Crystal & Symmetry & Case & Method & Result \\
\hline
CrTiC2 & P63/mmc, #194 & - & r²SCAN & mean atomic volume 9 Å3/atom \\
perovskite MoCaO3 & - & - & r2SCAN+U, by a search for non-collinear orders & M_tot (noncollinear) 0.00 μB per formula unit \\
alpha-copper metavanadate & - & - & r2SCAN+rVV10 & bulk modulus K 97 GPa \\
BaBPO5 & P3221 & - & r2SCAN0 & E_f -3.0 eV per atom \\
CoTa2B2 & Immm, #71 & (010)-oriented surface & r²SCAN & γ_surf 3.4 J/m² \\
CuGd3O6 & R-3, #148 & - & r2SCAN+U+rVV10 & mean atomic volume 14 Å3/atom \\
Cs2Al2O9P2 & P-1, #2 & - & r²SCAN & mean atomic volume 17 Å3/atom \\
GeTe3 & Pmm2, #25 & - & rev-vdW-DF2 & mean atomic volume 31 Å3/atom \\
NaSi & C2/c & start: r²SCAN & G₀W₀@r2SCAN & minimum direct G0W0 band gap (r2SCAN starting point) 2.10 eV; smallest vertical gap minus band gap by single-shot GW on r2SCAN orbitals 0.12 eV \\
Mn2Co2MgO8 & Imm2, #44 & - & r2SCAN+U & mean atomic volume 10 Å3/atom \\
AlCo3Mn2 & Cmmm, #65 & - & PBEsol+DMFT at 600 K with a fixed double counting, paramagnetic & paramagnetic DMFT band gap 0.0 eV; largest instantaneous local magnetic moment along one axis from DMFT 3.45 Bohr magnetons; long-time μ_loc (DMFT) 3.22 Bohr magnetons \\
Al2ZnGeN4 & Pmn21, #31 & - & r²SCAN & r2SCAN electronic dielectric constant 4.78 \\